Calculated properties

A Mg-on-Ga substitution (site 1 of 2) in Ga2Al3P3Sb2 (space group Cm) (1 in 6) was studied in hybrid DFT (HSE06) (remark: doubtful: it includes the strain energy of another functional's geometry), where its substitution energy equals 0.2 eV.
Within DFT (r2SCAN), the (101) Ti5AlSb2 surface (space group I4/mcm) (11.5 Å film) is found to have a surface formation energy of 1.7 J/m^2.
the (110) Li3NbO4 surface (space group Pmn2_1) (8.5 Å film) was studied in hybrid DFT (HSE06), where its surface formation energy equals 0.5 J/m^2.
Within TM, a neutral Sc vacancy in Sc2FeAu (space group P4/mmm) (32-atom cell, from the pure elements) (remark: doubtful: it includes the strain energy of another functional's geometry) is found to have an E_form of 3.5 eV.
A neutral vacancy on the Cu sublattice (4-fold site) in Cu4GaP10 (space group R3m) (30-atom cell) was studied in DFT (r2SCAN), where its mean density of states in a window of roughly ±0.4 eV centred on EF equals 0.420 states/eV per atom.
the (110) Zr2AuB2 surface (space group Cmmm) (6.1 Å film) was studied in DFT (r2SCAN), where its mean density of states in a window of roughly ±0.2 eV centred on EF equals 0.599 states/eV per atom.
Within hybrid DFT (HSE06), the (11-20) B4P3As surface (space group P3m1) (8.1 Å film) is found to have an average nearest-neighbor distance of 1.922 Å, a slab thickness between the outermost nuclei of 6.962 Å and a minimum interatomic distance of 1.856 Å.
Within mBEEF, the (11-20) KCrS2 surface (space group P-3m1) (5.4 Å film) (remark: doubtful: it includes the strain energy of another functional's geometry) is found to have a surface formation energy of 0.7 J/m^2.
Neutral H at an interstitial site in V13Cr3 (space group Amm2) (32-atom cell, Cr-rich) was studied in DFT (PBEsol), where its E_form equals -0.5 eV.
A Cu-on-Pt substitution in a sheet of PtPdTe3S (1 in 4) was studied in r2SCAN+rVV10 (remark: doubtful), where its vacuum work function equals 4.8 eV.
A neutral Nb vacancy in ZrTa2NbN4 (space group P-6m2) (32-atom cell) was studied in r2SCAN+D3(BJ)-ATM, where its mean density of states in a window of roughly ±0.4 eV centred on EF equals 0.325 states/eV per atom.
Within rev-vdW-DF2, Hg substituting for Ag in Ag3AsO4 (space group P-43n) (1 in 12) is found to have a mean density of states in a window of roughly ±0.4 eV centred on EF of 0.073 states/eV per atom.
the (11-20) AlGaN2 surface (space group P3m1) (7.9 Å film) was studied in DFT (LDA) (remark: doubtful: it includes the strain energy of another functional's geometry), where its surface formation energy equals 2.3 J/m^2.
Neutral vanadium on the Mo site (site 2 of 3) in Mo3VS5Se3 (space group P3m1) (36-atom cell) was studied in DFT (LDA), where its mean density of states in a window of roughly ±0.4 eV centred on EF equals 0.275 states/eV per atom, its spin polarization near the Fermi level equals -5.11 %, its total spin moment per cell equals 1.998 Bohr magnetons and its largest single-site spin moment (m_max) equals 0.757 Bohr magnetons.
LuScS2Br2 (space group Pmm2) was studied in HISS, where its calculated smallest direct gap equals 3.824 eV and its harmonic mean of the directional hole effective masses equals 0.600 m₀.
Within rev-vdW-DF2, SnGeBi4Se8 (space group Cm) is found to have a mean atomic volume of 28 A^3/atom.
Within r2SCAN+SOC, Si substituting for Ga in Hf3Ta2Ga3 (space group P63/mcm) (1 in 12) is found to have a mean density of states in a window of roughly ±0.4 eV centred on EF of 0.464 states/eV per atom.
The (001) surface of Pd2Te (space group I4/mmm) (4.1 Å film) was studied in DFT (PBEsol), where its surface formation energy equals 1.4 J/m^2.
A neutral vacancy on the Sn sublattice in Rb2ThSnS4 (space group P2/m) (32-atom cell, from the pure elements) was studied in MACE-MPA-0 (machine-learned potential) (remark: doubtful), where its E_form equals 1.0 eV.
BaGa2Ge2 (space group I4/mmm) was studied in DFT (PBEsol), where its mean density of states in a window of roughly ±0.2 eV centred on EF equals 0.381 states/eV per atom, its elastic stiffness c11 equals 56.20 GPa, its elastic stiffness c12 equals 56.48 GPa, its elastic stiffness c13 equals 43.25 GPa, its elastic stiffness c33 equals 63.17 GPa and its elastic stiffness c44 equals 9.40 GPa.
Within DFT (r2SCAN), Ga3InAs3Sb (space group Cm) (remark: doubtful) is found to have a k (589 nm) of 0.949.
the (010) SrPtCuAl5 surface (space group Imm2) (10.9 Å film) was studied in SevenNet-0 (machine-learned potential), where its surface formation energy equals 0.9 J/m^2.
Within DFT (PBEsol), SnPbSeTe (space group C2) is found to have a mixing enthalpy with respect to Pmm2 Pb2SeTe and Pmm2 Sn2SeTe of 2.370 meV atom⁻¹.
NaSr2Pb2B3N6 (space group Fmmm) was studied in hybrid DFT (HSE06), where its harmonic mean of the directional hole effective masses equals 0.511 m₀, its modulus of rigidity (Hill average) equals 41.57 GPa, its E_VRH equals 106.1 GPa, its max. Γ phonon freq. (computed cell) equals 1693 cm^-1, its Poisson's ratio (Voigt–Reuss–Hill average) equals 0.276 and its vL (polycrystal) equals 4.892 km s⁻¹.